the reaction SiH2F* → SiH2* + F* on Ir(211) by harmonic transition-state theory on rev-vdW-DF2 (remark: this method missed its lab check on barriers) → log₁₀(k_−1/s⁻¹), reverse step, per site with θ = 1 for each reacting adsorbate, T = 300 °C 7.7
SiCl2F adsorbed on Si-terminated C54-TiSi2(111) by optB88-vdW//rev-vdW-DF2 (remark: the same calculation in rev-vdW-DF2 missed its lab check) → formation energy with HF(g), SiH₄(g), HCl(g) and H₂(g) as reference species -3.72 eV
β-Si₃N₄(0001) with 6.0 × 10¹⁴ cm⁻² OH and 6.0 × 10¹⁴ cm⁻² NH, reaction O-[C3H9Si]* + MoO2Cl2 → O-MoOCl2(O[C3H9Si])* at a full inhibitor layer of (dimethylamino)trimethylsilane (bound by SiMe3(NMe2) + H* → SiC3H9* + C2H7N; 2.0 per nm²), in-plane cell area 1.50 nm², pressure of the gas 10 Pa by transition-state theory on rev-vdW-DF2//r²SCAN+rVV10 (remark: not checked against measurements; the slab has a lower form; with estimated vibrations) → lg(r_net / s⁻¹) per site, competing pathways excluded, T = 250 °C -20.4, lg(r_net / s⁻¹) per site, competing pathways excluded, T = 400 °C -15.9, lg(r_net / s⁻¹) per site, competing pathways excluded, T = 550 °C -13.4
GaN [No. 186], (0001) ESF, with a periodicity of 54 Å by HSE06 on r²SCAN geometries (remark: may be wrong, to judge by measurements) → calculated decrease in band gap 0.130 eV, ΔEv relative to the perfect crystal 0.067 eV, conduction-band-edge shift with respect to the defect-free crystal, ΔE_CBM -0.062 eV
gaseous ZrCp(NMe2)3, name: (cyclopentadienyl)tris(dimethylamido)zirconium by B2GP-PLYP-D3(BJ)//ωB97X-D3(BJ) (remark: not checked against measurements) → vertical ionization potential 7.07 eV, adiabatic ionization potential 6.62 eV
m-HfO₂ (space group P21/c) with substitutional La at 6.25% of cation sites and F at 3.12% of anion sites, σ = 0, single SQS configuration, Hf₃₀La₂O₆₂F₂ by LDA (remark: not checked against measurements) → ΔE relative to the polar Pca2_1 phase -28.0 meV per formula unit
beta-Ga2O3 [C2/m], C on O's site next to interstitial Ga, charge +1, on the Ga site with 4 O at 1.84 to 1.87 Å and the O site with 3 Ga at 1.84 to 1.94 Å, atom: C with 4 Ga at 1.82 to 1.94 Å, part of the defect by r2SCAN → QTAIM atomic charge of C in the ground state -1.52 e
LaI₂ [No. 139], cell and coordinates from the r²SCAN meta-GGA by PBEsol + Boltzmann transport with a constant relaxation time (remark: the same calculation in r2SCAN missed its lab check on Hall coefficients for a constant mean free path; without dispersion, so weakly bound layers or chains may lie too far apart; the mean Hall coefficient's sign depends on the scattering that is assumed; so anisotropic that a polycrystal's value can lie far from the mean; numerically unsure, as it hardly conducts in one direction) → ordinary RH at 295 K (H ∥ a, low-field limit, negative if electron-like) -5.05 ×10⁻¹⁰ m³/C, ordinary weak-field Hall coefficient at 295 K with the field along the c axis (negative for electron-like carriers) 6.17 ×10⁻¹⁰ m³/C, ordinary Hall effect (OHE) coefficient averaged over orientations at 295 K (weak field, negative for electrons) -1.31 ×10⁻¹⁰ m³/C
gas-phase bond fission of AuCl(CO) yielding Au(CO) + Cl by CCSD(T)//ωB97X-D3(BJ) (remark: not checked against measurements) → D_0 4.60 eV
amorphous InGaZnO4 (cooled at 270 K/ps), O atom (bonded to 1 In, 1 Ga and 1 Zn; to 1 In, 1 Ga and 2 Zn without the defect; 2.65 Å from the defect) at interstitial H (charge -1; as H on metal; nearest metals Zn at 1.6 Å, Ga at 2.4 Å, Ga at 2.6 Å, Zn at 3.3 Å and Zn at 3.4 Å) by LAK on r²SCAN geometries (remark: such values missed their lab check; a learned potential made the glass; usually not the lowest form at this charge; includes a lasting rearrangement of the glass) → electric quadrupole coupling constant C_Q of the O-17 nucleus 4.82 MHz
Al2O3 on As-terminated In0.5Ga0.5As(001), Al atom (bonded to 4 O at 1.71 to 1.88 Å; 5.8 Å into the amorphous Al2O3 from the interface) in a stack by PBEsol ΔSCF on HSE06 geometries (remark: atoms' shifts narrowly missed their lab check; one small model of the interface; the alloy is an ordered stand-in; the frozen core made Al's shifts 12% off in test molecules) → Al 2p binding energy shift relative to the average inside the amorphous Al₂O₃ -0.31 eV, initial-state Al 2p CLS (vs. a-Al₂O₃ interior average) -0.41 eV, final-state part of the Al 2p CLS (vs. a-Al₂O₃ interior mean) 0.10 eV
wurtzite-structure ZnO with 25% of its cation sites occupied by Be, zero stress, single Zn₃₆Be₁₂O₄₈ SQS, monodomain state by LDA (remark: the same calculation in r2SCAN+rVV10 missed its lab check) → piezoelectric coefficient d31 -4.0 pm/V, piezoelectric coefficient d15 -8.8 pm/V
reaction CH3C(CH2)CH2* → tmm* + H* on Ru/Si-terminated CsCl-type RuSi(110), tmm: trimethylenemethane by rev-vdW-DF2 (remark: this method missed its lab check) → forward barrier Ea,fwd, referenced to the adsorbed reactant 1.10 eV
free pair of neutral calcium and zirconium atoms, lowest-energy electronic state found by scalar-relativistic r²SCAN → E(next) − E(lowest) for the electron configurations found at R = 1.3 Å 0.84 eV, E(next) − E(lowest) for the electron configurations found at R = 1.4 Å 0.80 eV, E(next) − E(lowest) for the electron configurations found at R = 1.5 Å 0.60 eV, E(next) − E(lowest) for the electron configurations found at R = 1.6 Å 0.44 eV, E(next) − E(lowest) for the electron configurations found at R = 1.8 Å 0.16 eV, E(next) − E(lowest) for the electron configurations found at R = 2 Å 0.25 eV
a-InGaZnO (In:Ga:Zn = 4:1:1), O atom (bonded to 2 In and 2 Zn; 2.93 Å from the defect) at interstitial H (charge -1; as H on metal; nearest metals In at 1.7 Å, In at 2.1 Å, In at 3.1 Å, Ga at 3.2 Å and Ga at 3.4 Å) by LAK on r²SCAN geometries (remark: such values missed their lab check; a learned potential made the glass; usually not the lowest form at this charge) → electric quadrupole coupling constant C_Q of the O-17 nucleus 2.35 MHz
the gas-phase reaction Zn(C2H5)I → ZnHI + C2H4 by ωB97M(2)//PBE0-D3(BJ) (remark: the same calculation in ωB97M-V missed its lab check on main-group barriers) → ΔH‡ at 298 K for one step 208.3 kJ mol⁻¹
gas-phase reaction HfCl3(NCO) → HfCl3 + NCO by ωB97M-V//PBE0-D3(BJ) (remark: not checked against measurements) → bond-breaking enthalpy at 298 K 514.8 kJ mol⁻¹, reaction free energy at 298 K and 1 bar 466 kJ mol⁻¹, reaction free energy at 500 K and 1 bar 431 kJ mol⁻¹, reaction free energy at 700 K and 1 bar 397 kJ mol⁻¹
ZnO, point defect Ta_Zn, [defect] = 1×10²⁰ cm⁻³, q = +3, ignoring scattering from mobile carriers by HSE06 (partly with r²SCAN force constants) + T-matrix and Boltzmann transport (remark: the same calculation in r2SCAN missed its lab check on dopants that give free carriers; the defect's scattering is probably a little low) → 300 K lattice thermal conductivity k⊥c 23.0 W m⁻¹ K⁻¹, c-axis lattice thermal conductivity κL at 300 K 21.7 W m⁻¹ K⁻¹
D022 Al3Nb [I4/mmm], D022 structure by HSE06 (remark: not checked against measurements) → a-axis ρ₀λ figure of merit in the constant-mean-free-path approximation 96.8 ×10⁻¹⁶ Ω m², c-axis ρ₀λ figure of merit in the constant-mean-free-path approximation 91.9 ×10⁻¹⁶ Ω m², directionally averaged resistivity–mean free path product, constant-λ approximation 95.1 ×10⁻¹⁶ Ω m²
gas-phase electron–HOBr collision process yielding the OH⁺ fragment ion, a neutral Br atom and 2 free electrons by PBE0-D3(BJ)//ωB97X-D3(BJ) (remark: not checked against measurements) → thermodynamic threshold (T = 0 K) 15.00 eV
gas-phase dissociative ionization e⁻ + Ga(allyl)Me → GaMe + allyl⁺ + 2 e⁻ by r²SCAN-D4//ωB97X-D3(BJ) (remark: not checked against measurements) → thermodynamic threshold (T = 0 K) 9.10 eV
interstitially incorporated W in amorphous Ti₄₇N₃₃O₂₀, initially placed in the largest voids and relaxed, averaged over sites by r2SCAN (remark: a learned potential made the glass) → net Bader charge on W in the relaxed resting position 0.84 e, Bader volume of W at rest 16.1 Å³, local moment on the W atom at its resting site 0.0 Bohr magnetons, minimum interatomic distance to W at its resting site 2.05 angstrom
reaction 3 Rh(acac)3(g) + 8 SiH2I2(g) → Rh3Si4(s) + 4 SiI4(g) + 9 CH3CCH(g) + 9 CH2CO(g) + 7/2 H2(g) + 9 H2O(g), acac: acetylacetonate by ωB97M(2) with measured sublimation enthalpies and rev-vdW-DF2's formation energy of the solid (remark: the same calculation in ωB97M-V missed its lab check) → ΔH_rxn(298 K) 19.19 eV
alpha-quartz SiO₂, Sn_Si-V_O, total magnetization (μB): 0 for q = 0, 1 for q = -1 by HISS + one-dimensional multiphonon theory with HSE06 coupling (remark: such values missed their lab check badly, and real capture can be far faster) → direct MPE electron capture cross section at 300 K (initial charge 0) 9.2e-15 cm²